{"formula": "WO₂F_ad on the Si termination of tetragonal WSi₂(112) already bearing O adatoms at an areal density of 4.8 nm⁻²", "case": "lateral cell area: 1.24 nm²", "xc": "rev-vdW-DF2", "remark": "the surface itself rearranges", "shortest bond from adsorbate W to surface W [Å]": 2.50, "shortest bond from adsorbate W to surface Si [Å]": 2.62, "shortest bond from adsorbate O to surface Si [Å]": 1.66, "W-F bond length within the adsorbate [Å]": 1.89, "longest W-O bond length within the adsorbate [Å]": 1.97}
{"formula": "Au_3 cluster supported on bare rutile TiO₂(110)", "case": "most stable structure located, not reacted with the substrate", "xc": "PBEsol", "remark": "the same calculation in r2SCAN+rVV10 missed its lab check; depends on the slab's thickness", "binding energy per atom against isolated adatoms (positive if bound) [eV]": 1.43, "energy to detach one atom as an isolated adatom [eV]": 1.51, "energy per atom relative to the bulk metal [eV]": 1.48, "binding energy per atom against free atoms (positive if bound) [eV]": 2.25}
{"formula": "amorphous In-Ga mixed oxide with a molar In-to-Ga ratio of 2:1", "case": "O atom (bonded to 3 In and 1 Ga; 3.96 Å from the defect) at interstitial H (charge +1; as a hydroxyl; nearest metals Ga at 2.4 Å, In at 2.6 Å, Ga at 2.8 Å, Ga at 2.9 Å and In at 3.0 Å)", "xc": "HSE06 on r2SCAN geometries", "remark": "such values missed their lab check; a learned potential made the glass; the sign means little, as η is near 1", "quadrupole coupling C_Q of ¹⁷O [MHz]": -2.03}
{"formula": "c-BAs", "case": "titanium at the boron position (Ti_B), overall spin moment 0 μB when the defect charge is +1, 1 μB when it is 0, metastable arrangement when it is +1", "xc": "DD-r2SCAN", "remark": "such values missed their lab check", "emission width at 0 K (electron capture at charge +1) [eV]": 0.08, "emission width at 0 K (hole capture at charge 0) [eV]": 0.08}
{"formula": "solid Ru(C9H15N2Si)2(cod) (C9H15N2Si has SMILES Cc1cc[n-]c(=N[Si](C)(C)C)c1)", "case": "4 formula units per primitive cell of the C2/c molecular crystal", "xc": "PBE0-D4//rev-vdW-DF2", "remark": "the same calculation in rev-vdW-DF2 missed its lab check on differences between like compounds", "static sublimation energy (no vibrations) [kJ/mol]": 141.5, "sublimation enthalpy at 298 K (estimated as the static energy minus 2RT) [kJ/mol]": 136.5, "D4 dispersion part of the static sublimation energy [kJ/mol]": 175.4}
{"formula": "clean (100)-oriented TiN surface", "case": "C atom (in C5H5; bonded to H and 2 C; C-C 1.41 Å) of reacted NiCp2 (split into C5H5Ni (on N) and C5H5 (on Ti)), θ = 0.86 nm⁻²", "xc": "PBEsol ΔSCF on r2SCAN+rVV10 geometries", "remark": "not checked against measurements; other products may be lower", "core-level C 1s binding-energy shift (relative to C bonded to 4 H in gaseous CH4, after adding the adsorbate-free surface's work function) [eV]": -3.72}
{"formula": "reaction Ru(CH2CHCHCH2)(PhEt)* → Ru(CH2CHCHCH2)* + PhEt* on Ru(10-15) precovered with 1.2 PhEt per nm²", "case": "1.69 nm² cell, PhEt: ethylbenzene", "xc": "rev-vdW-DF2", "remark": "the barrier may be too high, as the path starts above the reactants' lowest state; the saddle has no imaginary mode on a rigid slab", "Ru-C distance in the transition state (breaking bond) [Å]": 2.27, "net Bader charge on the adsorbate in the transition state [e]": -0.65, "zero-point correction to the forward barrier [eV]": 0.06}
{"formula": "α-Al₂O₃ (0001) (hydroxylated, bridging OH: 15.3 nm⁻²)", "case": "C atom (in a molecule with no bond to the surface; bonded to 3 H and N; one of 6 alike) of intact adsorbed ZrCp(NMe2)3, θ = 0.73 nm⁻²", "xc": "PBEsol ΔSCF on r2SCAN+rVV10 geometries", "remark": "not checked against measurements", "core-level C 1s binding-energy shift (relative to C bonded to 3 H and N in gaseous ZrCp(NMe2)3) [eV]": -1.25}
{"formula": "hydroxylated hexagonal La2O3(0001), with 10.0 OH per nm²", "case": "surface O atom (bonded to 3 La; 1.0 Å below the adsorbate-free surface's top heavy atom) beside the adsorbed product of the step O-H* + ZnEt2 → O-ZnEt* + C2H6, coverage 0.83 per nm²", "xc": "r2SCAN on r2SCAN+rVV10 geometries", "remark": "one of several forms of this termination; the surface is metastable, as it has a lower form; the product may have lower forms; a little less sure, as it converged slowly", "Bader charge of O (with the core hole, counting its charge) [e]": -0.82}
{"formula": "Ta", "sg": "#229", "case": "1/2⟨111⟩ dislocation with its line parallel to the Burgers vector, slip vector 1/2⟨111⟩, line sense along ⟨111⟩, arrayed dipoles with a core-to-core spacing of 25 Å", "xc": "PBEsol", "remark": "not checked against measurements", "core energy (core radius b) [eV/Å]": 0.199}
{"formula": "free-standing Hf₀.₅Zr₀.₅O₂ slab (parent phase: monoclinic P21/c, orientation: (1̄11), cation layers: 6)", "case": "Hf and Zr in alternate planes, bare, doped with 1 Ta for Hf and 1 N for O per 44 Å² cell, dopants in the second cation layer", "xc": "r2SCAN+rVV10", "remark": "not checked against measurements", "solution energy (taking up monoclinic TaON and giving off monoclinic HfO2) [eV per Ta]": 0.311, "change on doping in the vacuum-level step (face near the dopants minus far face) [eV]": 0.10}
{"formula": "FeCl₂(101̄4)", "case": "reaction Fe* + 2 Cl* + HI(g) → Fe vacancy + FeClI(g) + HCl(g) at a top Fe atom (originally bonded to 5 Cl), A = 1.50 nm² per surface cell", "xc": "HSE06-D3(BJ)//r2SCAN+rVV10", "remark": "r2SCAN+rVV10 missed its lab check on which materials etch; includes a rearrangement of the surface; the vacancy's form may be peculiar to r2SCAN+rVV10", "overall reaction energy per atom removed [eV]": 3.39}
{"formula": "Zn2SnO4", "sg": "P4122", "case": "Ni on Sn's site", "xc": "HSE06", "remark": "less sure for a partly filled d or f shell; the host's gap may be too narrow; this method missed its lab check", "transition level above valence band (0/-1) [eV]": 1.70, "transition level below conduction band (0/-1) [eV]": 1.61, "transition level above valence band (-1/-2) [eV]": 2.36, "transition level below conduction band (-1/-2) [eV]": 0.95}
{"formula": "metathesis reaction IrCl(CO)₃ + SiH₂Cl₂ → IrH(CO)₃ + SiHCl₃ in the gas phase", "xc": "r2SCAN-D4//ωB97X-D3(BJ)", "remark": "not checked against measurements", "reaction enthalpy at 298 K [kJ/mol]": -27.4}
{"formula": "clean Ag(111)", "case": "ordered monolayer of the thiol C7H8S (R-SH → RS* + ½ H2, R = benzyl), 4.63 molecules per square nanometre, with 2 in the computational cell", "xc": "optB88-vdW on rev-vdW-DF2 geometries", "remark": "this kind of calculation missed its lab check; without the metal adatoms that real thiolates bind; such changes were mostly too negative; noisy by about 0.05 eV", "change in work function on coating [eV]": -0.65}
{"formula": "one Si atom on free-standing graphene with a divacancy rebuilt as three pentagons and three heptagons", "case": "at the transition state for permeation", "xc": "r2SCAN+rVV10", "remark": "bonds of the sheet break open", "distance from the sheet's mid-plane [Å]": 1.06, "Bader charge of Si [e]": 2.00, "magnetic moment in the PAW sphere of Si [μB]": 0.00, "shortest distance from the guest Si to the sheet's C [Å]": 1.86, "largest displacement of an atom of the sheet [Å]": 0.83, "deformation energy of the sheet [eV]": 7.15}
{"formula": "Ru at the coincidence interface of Ir(111) with Si-terminated 3C-SiC(111)", "case": "substituting on the most compressed Ir site, one solute atom per 0.77 nm², matched at 4:3 surface cells, rotated by 30°, SiC strained by 1.9% and 1.9%", "xc": "r2SCAN", "remark": "not checked against measurements; an idealized interface, with no sites tried inside the SiC", "segregation energy from a substitutional site in bulk Ir (negative if bound) [eV]": 0.00}
{"formula": "ferroelectric LiNbO₃", "case": "palladium at the niobium position (Pd_Nb)", "xc": "r2SCAN", "remark": "the spin is unsure", "unpaired electrons (charge -4)": 1, "unpaired electrons (charge -5)": 0.0, "local moment on the Pd atom (charge +2, in its PAW sphere) [μB]": 0.27, "local moment on the Pd atom (charge +1, in its PAW sphere) [μB]": 0.26, "local moment on the Pd atom (charge -2, in its PAW sphere) [μB]": 0.59, "local moment on the Pd atom (charge -3, in its PAW sphere) [μB]": 1.27}
{"formula": "α-cristobalite SiO2(101) with 4.9 single silanols per nm²", "case": "band of the C-H stretch of CH bonded to two C and Ru (5 modes per cell) at the reacting site before the step O-Ru(C5H5)* + H2O → O-Ru(OH)* + CpH (earlier: RuCp2 binds at O-H and loses Cp as CpH), 1.6 nm² cell", "xc": "PBEsol", "remark": "not checked against measurements", "infrared intensity (per cell, field normal to the surface) [km/mol]": 4.4}
{"formula": "zinc-blende Si₀.₅Ge₀.₅", "sg": "#216", "case": "vacancy–tin defect pair (Va_Si–Sn_Ge), an ordered alloy, charge +1, spin 1/2, about Cs symmetry, nucleus: Si with 3 Ge at 2.39 to 2.44 Å and 1 Sn at 2.71 Å, 4.37 Å from the atom with the most spin, mean of 2 alike", "xc": "HSE06", "remark": "sensitive to the k-mesh; rough, as it's sensitive to the k-mesh; the isotropic part lacks core polarization", "isotropic ²⁹Si hyperfine coupling a [MHz]": -7.98, "axial ²⁹Si hyperfine coupling b (A∥ = a + 2b) [MHz]": -1.77}
{"formula": "reaction Co(iPr-dad)2* → Co(iPr-dad)* + iPr-dad* on Si-terminated CoSi2(111) precovered with 16.1 Si per nm²", "case": "1.49 nm² cell, iPr-dad: 1,4-diisopropyl-1,4-diazabutadiene", "xc": "harmonic transition-state theory on optB88-vdW//rev-vdW-DF2", "remark": "the same calculation in rev-vdW-DF2 missed its lab check on clean surfaces' barriers; the surface itself rearranges; only an estimate, as no saddle converged; may be too fast, as any rise to the separated fragments isn't counted", "log10 of the forward rate constant in s⁻¹ (200 °C)": -3.7, "log10 of the forward rate constant in s⁻¹ (300 °C)": -0.9, "log10 of the forward rate constant in s⁻¹ (400 °C)": 1.1, "log10 of the reaction probability per collision from the gas (300 °C)": -6.3}
{"formula": "aqueous species Pb(C₆H₄O₂)(OH)⁻", "case": "trigonal pyramidal, singlet, ligand bound by 2 phenolic O; ligand, in any protonation state: catecholate", "xc": "ωB97M-V/SMD//B3LYP-D4 with 12 explicit outer waters", "total intrinsic atomic orbital charge on the outer waters [e]": -0.50}
{"formula": "the reaction Al(C2H5)3I* → Al(C2H5)2I* + C2H5* on Al/Cu-terminated θ-CuAl2(101)", "xc": "r2SCAN+rVV10//rev-vdW-DF2", "remark": "the same calculation in rev-vdW-DF2 missed its lab check; the surface itself rearranges; the barrier may be too low, as DFT didn't follow the whole path", "activation barrier from the adsorbed reactant [eV]": 0.57}
{"formula": "surface-hydroxylated m-ZrO₂(1̄11) (4.5 OH_br/nm²)", "case": "surface O atom (bonded to Zr, and to Hf of the adsorbate; 0.6 Å above the adsorbate-free surface's top heavy atom) beside the adsorbed product of the step O-H* + O-Hf(NMe2)3* → (O)2Hf(NMe2)2* + HNMe2 (earlier: Hf(NMe2)4 binds at O-H and loses NMe2 as HNMe2), θ = 0.75 nm⁻²", "xc": "HSE06 ΔSCF on r2SCAN+rVV10 geometries", "remark": "its lab check passed, but had no case like this; the product may have lower forms", "core-level O 1s binding energy (from the vacuum level of the adsorbate-free surface, calibrated to one measured line) [eV]": 533.52, "core-level O 1s binding-energy shift (relative to the substrate's own line) [eV]": -1.11}
{"formula": "Ta₂AlC", "sg": "#194", "case": "lanthanum diffusion by exchange with a vacancy, occupying the Al lattice site, associated with a missing Al atom", "xc": "r2SCAN", "remark": "not checked against measurements; an upper bound; activation energies built on it missed their lab check", "migration barrier (within the (001) plane) [eV]": 1.29, "top of the highest hop in which the guest moves (above the lowest guest-vacancy pair) [eV]": 0.24}
{"formula": "amorphous In-Zn mixed oxide with a molar In-to-Zn ratio of 5:1", "case": "In atom (bonded to 5 O; 2.88 Å from the defect) at an O vacancy holding two H (charge 0; as two H on metals; the missing O was bonded to 3 In; nearest metals In at 1.8 Å, In at 2.3 Å, In at 2.4 Å, In at 3.1 Å and In at 3.3 Å)", "xc": "LAK on r2SCAN geometries", "remark": "such values missed their lab check, which had only other elements; a learned potential made the glass", "quadrupole coupling C_Q of ¹¹⁵In [MHz]": -246}
{"formula": "wurtzite Al₀.₇₅Sc₀.₂₅N co-doped with Ca (2.08% of cation sites) and Si (2.08% of cation sites)", "case": "zero external stress, single Al₃₄Sc₁₂SiCaN₄₈ SQS cell, concerted ferroelectric switching via layered hexagonal geometry", "xc": "r2SCAN+rVV10", "remark": "this method missed its lab check; real films switch at far lower fields", "intrinsic coercive field from the path's steepest slope (forward) [MV/cm]": 18.5, "intrinsic coercive field from the path's steepest slope (backward) [MV/cm]": 17.3}
{"formula": "TS2 structure on the Ge–O cleavage pathway of Ge(OGeH₃)(OH)₂-OGeH₃ (a molecular model of GeO₂) reacting with H₃PO₄ in water", "case": "3 further explicit waters, etchant at 1 mol/L, associative path; at this point: Ge-O breaks", "xc": "B3LYP-D4/C-PCM", "Ge-O distance (bond to the leaving group) [Å]": 2.619, "magnitude of the imaginary frequency [cm-1]": 72}
{"formula": "β-Ga₂O₃", "case": "vacancy–hafnium defect pair (Va_Ga–Hf_Ga), Ga sites: CN = 4 to O, d_avg = 1.84 Å, and CN = 4 to O, d_avg = 1.84 Å, M = 2 μB (q = +2), 1 μB (q = +1)", "xc": "r2SCAN", "remark": "the spin is unsure; one charge is never the lowest (negative U); the pair isn't bound at some charges; one vibration describes it poorly; from an extrapolated curve; such barriers missed their lab check, and real ones can be far lower", "classical capture barrier from the configuration-coordinate curves (electron capture at charge +2) [eV]": 0.04}
{"formula": "second transition state in the aqueous cleavage of the Ge-O bond of Ge(OH)3-OSiH3 (a cluster model of SiGe's oxide) by HF", "case": "6 further explicit waters, etchant at 1 mol/L, associative path; at this point: 2 H transfers", "xc": "B3LYP-D4/C-PCM", "Ge-O distance (bond to the leaving group) [Å]": 1.973, "magnitude of the imaginary frequency [cm-1]": 553}
{"formula": "fluorinated (110) face of rutile-phase SnO₂ carrying 9.3 fluorine atoms per square nanometer", "case": "reaction Sn(CO)* + 4 F* → Sn vacancy + SnF4(CO)(g) at a top Sn atom (originally bonded to 5 O and 1 F), A = 1.29 nm² per surface cell", "xc": "RPBE//r2SCAN+rVV10", "remark": "not checked against measurements; a state may be metastable; sensitive to the slab's thickness", "desorption energy of the etch product [eV]": 0.78}
{"formula": "amorphous In-Zn mixed oxide with a molar In-to-Zn ratio of 1:2", "case": "O atom (bonded to 1 In and 3 Zn; 4.00 Å from the defect) at interstitial H (charge -1; as a hydroxyl; nearest metals In at 2.4 Å, Zn at 2.5 Å, Zn at 2.5 Å, In at 2.6 Å and Zn at 3.4 Å)", "xc": "r2SCAN", "remark": "not checked against measurements; a learned potential made the glass; it may ionize in a larger cell; metals trap two of the electrons, and in HSE06 such forms are almost never as stable as charge +1; without the cell's charged background, about 0.2 eV higher per unit of positive charge; with the core hole its sign may differ", "initial-state O 1s binding-energy shift (relative to its element's mean in the defect-free film) [eV]": 0.54, "initial-state O 1s binding-energy shift (relative to the same atom without the defect) [eV]": 0.08}